Computed values

compound	system	method	remark	result
gaseous ZrH4	name: zirconium tetrahydride	binary-encounter-Bethe (BEB) theory on G0W0 levels//ωB97X-D3(BJ)	not checked against measurements	peak total electron-impact ionization cross section 7.16 Å²; electron energy at the peak of the ionization cross section 60 eV
gaseous TiCl3(OSiMe3)	name: trichloro(trimethylsiloxo)titanium	binary-encounter-Bethe (BEB) theory on G0W0 levels//ωB97X-D3(BJ)	not checked against measurements	peak total electron-impact ionization cross section 27.4 Å²; electron energy at the peak of the ionization cross section 72 eV
gaseous SnMe2(iPr)	name: isopropyldimethyltin	binary-encounter-Bethe (BEB) theory on Hartree-Fock orbitals with an ωB97M-V threshold	this method missed its lab check	peak total electron-impact ionization cross section 18.5 Å²
gaseous CMe2	name: dimethylcarbon	binary-encounter-Bethe (BEB) theory on Hartree-Fock orbitals with an ωB97M-V threshold	this method missed its lab check; a ground state's spin is unsure	peak total electron-impact ionization cross section 8.12 Å²
gaseous AlCl2(NHMe)	name: dichloro(methylamido)aluminium	binary-encounter-Bethe (BEB) theory on G0W0 levels//ωB97X-D3(BJ)	this method missed its lab check	peak total electron-impact ionization cross section 14.8 Å²
gaseous n-C3F7OCH3	name: heptafluoropropyl methyl ether	binary-encounter-Bethe (BEB) theory on G0W0 levels//ωB97X-D3(BJ)	this method missed its lab check	peak total electron-impact ionization cross section 16.6 Å²
gaseous Ru(NH2)(hfac)(CO)2	name: amidodicarbonyl(hexafluoroacetylacetonato)ruthenium	binary-encounter-Bethe (BEB) theory on Hartree-Fock orbitals with an ωB97M-V threshold	not checked against measurements	peak total electron-impact ionization cross section 26.4 Å²; electron energy at the peak of the ionization cross section 104 eV
gaseous TeMePh	name: methyl(phenyl)tellurium	binary-encounter-Bethe (BEB) theory on Hartree-Fock orbitals with an ωB97M-V threshold	this method missed its lab check	peak total electron-impact ionization cross section 20.7 Å²
gaseous SnH(NH2)	name: amidohydridotin	binary-encounter-Bethe (BEB) theory on G0W0 levels//ωB97X-D3(BJ)	this method missed its lab check	peak total electron-impact ionization cross section 8.02 Å²
gaseous SiCpMe2	name: (cyclopentadienyl)dimethylsilicon	binary-encounter-Bethe (BEB) theory on G0W0 levels//ωB97X-D3(BJ)	this method missed its lab check	peak total electron-impact ionization cross section 22.8 Å²
gaseous AlCl2(dmae)	name: dichloro(2-dimethylaminoethoxo)aluminium	binary-encounter-Bethe (BEB) theory on G0W0 levels//ωB97X-D3(BJ)	this method missed its lab check	peak total electron-impact ionization cross section 24.1 Å²
gaseous AlHBr	name: bromohydridoaluminium	binary-encounter-Bethe (BEB) theory on Hartree-Fock orbitals with an ωB97M-V threshold	this method missed its lab check	peak total electron-impact ionization cross section 8.03 Å²
gaseous GeMeI	name: iodo(methyl)germanium	binary-encounter-Bethe (BEB) theory on Hartree-Fock orbitals with an ωB97M-V threshold	this method missed its lab check	peak total electron-impact ionization cross section 12.3 Å²
gaseous BCl3(OMe2)	name: trichloro(dimethyl ether)boron	binary-encounter-Bethe (BEB) theory on Hartree-Fock orbitals with an ωB97M-V threshold	this method missed its lab check	peak total electron-impact ionization cross section 17.8 Å²
gaseous AsHCl2	name: dichloroarsine	binary-encounter-Bethe (BEB) theory on G0W0 levels//ωB97X-D3(BJ)	this method missed its lab check	peak total electron-impact ionization cross section 11.2 Å²
gaseous RhCl4	name: rhodium tetrachloride	binary-encounter-Bethe (BEB) theory on G0W0 levels//ωB97X-D3(BJ)	not checked against measurements	peak total electron-impact ionization cross section 18.8 Å²; electron energy at the peak of the ionization cross section 72 eV
gaseous CrCp(CO)2(NO)	name: dicarbonyl(cyclopentadienyl)(nitrosyl)chromium	binary-encounter-Bethe (BEB) theory on G0W0 levels//ωB97X-D3(BJ)	not checked against measurements	peak total electron-impact ionization cross section 24.9 Å²; electron energy at the peak of the ionization cross section 84 eV